1. K2O4P in P21/c: r²SCAN shifted to the HSE06 gap long-wavelength index of refraction 1.55, high-frequency dielectric constant 2.40, index of refraction at 589 nm 1.56, optical birefringence (λ → ∞) 0.066, birefringence at a wavelength of 589 nm 0.072, Abbe's number 68
2. BeLuRbSe3 in Cmcm: r²SCAN+rVV10 me* 0.53 m₀